Computed values

C20H10F6 (C2/c, monoclinic) / r²SCAN+rVV10 / atomic volume: 10.1 Å³/atom
Cs2O14Pu3Se2 (P-1, triclinic) / r²SCAN+U / average QTAIM charge of Cs: 0.92 e / average QTAIM charge of Pu: 2.76 e / average QTAIM charge of Se: 2.06 e / average QTAIM charge of O: -1.02 e
CaBiInCl6 (P-31c) / r²SCAN+rVV10 / DOS effective mass m_d* of the conduction band: 4.6 m₀ / effective DOS N_c (T = 300 K): 2.5e+20 cm^-3 / energy difference between the first and second conduction bands: 0.00 eV / valence-band hole effective mass: 1.8 m₀ / hole DOS effective mass: 1.6 m₀ / effective density of states at the valence band edge at 300 K: 5.2e+19 cm^-3
AsBiPd2 (R-3m, rhombohedral) / r²SCAN / imaginary part of the interband dielectric function at 3 eV: 13 / imaginary part of the interband dielectric function at 5 eV: 9.4
YTiGe (I4/mmm) / r²SCAN / bulk modulus B: 90 GPa
CuRb2S4V (Fddd, orthorhombic) / r²SCAN with spin–orbit coupling / r²SCAN energy gap with spin-orbit interaction: 1.46 eV
C20H14BN (P21, monoclinic) / r²SCAN with spin–orbit coupling / valence-band spin splitting: 0.00 meV / SOC-induced conduction-band spin splitting: 0.00 meV
AlBaSn (Pnma, orthorhombic) / r²SCAN / NN Al–Sn separation: 2.77 Å / NN Ba–Sn separation: 3.55 Å
Ag2Al7CaLa2 (R-3m, rhombohedral) / r²SCAN / shear modulus G: 45.9 GPa / E: 114 GPa / ν: 0.24 / theoretical density: 4.78 g cm⁻³ / hydrostatic bulk modulus: 73.3 GPa / elastic anisotropy index Aᵁ: 0.08
ErI3 (C2/m, monoclinic) / r²SCAN+rVV10 / NN Er–I separation: 2.99 Å
Sr4Pd2Ag3 (C2/m) / r²SCAN / average QTAIM charge of Sr: 1.21 e / average QTAIM charge of Pd: -1.14 e / average QTAIM charge of Ag: -0.85 e
O6Sb2TiZn (P1, triclinic) / HSE / theoretical band gap: 3.81 eV
AlHg2RbSe4 (I222, orthorhombic) / r²SCAN+rVV10 / splitting of the top two valence bands: 0.22 eV
C2Hf3S (P63/mmc, hexagonal) / r²SCAN / single-crystal elastic constant C11: 389 GPa / single-crystal elastic constant C12: 94.7 GPa / single-crystal elastic constant C13: 113 GPa / single-crystal elastic constant C33: 372 GPa / single-crystal elastic constant C44: 151 GPa
Ca2IrMg3 (P63/mmc, hexagonal) / r²SCAN / density of states at the Fermi level: 0.72 per eV per atom
CuPdSr (Imma, orthorhombic) / r²SCAN / density of states at the Fermi level: 0.25 per eV per atom